First-principles data

According to r2SCAN, the barium strontium magnesium oxide BaSr2MgO (space group No. 123) (remark: without LO-TO splitting) has an ω_max(Γ) of 206 cm-1.